formula & space group & system & method & result \\
\hline
Mg$_5$Rh$_6$Ge(001) surface & Immm & - & DFT-r2SCAN & E$_{surf}$ 1.7 J m-2 \\
MgCd3Se4 & Pmn21 & - & r²SCAN+rVV10 & magnetic moment per atom 0.0 Bohr magnetons per atom \\
Ba2NiWO6 & Fm-3m & neutral W vacancy & r²SCAN+U & vacancy-induced Δμ$_{tot}$ 2 μB \\
Hf$_{15}$SnO$_{32}$ & P1 & neutral vacant O site (Va$_{O}$) & DFT-r2SCAN & vacancy-induced Δμ$_{tot}$ 0.00 μB \\
Y$_2$Ru$_2$Rh$_6$Ge$_{12}$N & Cmm2 & spin-restricted & DFT-r2SCAN & volume 17 Å^3/atom \\
YInTe$_3$ & R3m & - & r²SCAN+rVV10 & modulus of rigidity (G) 16 GPa; Young's modulus E 40 GPa \\
Rh$_2$HfGa(101) surface & I4/mmm & - & DFT-r2SCAN & E$_{vac}$ − E$_F$ 4.6 eV \\
3R-YCuO$_2$(01-18) surface & - & on: anion & DFT-r2SCAN & energy of adsorption E$_{ad}$ of H bound to an anion -0.53 eV \\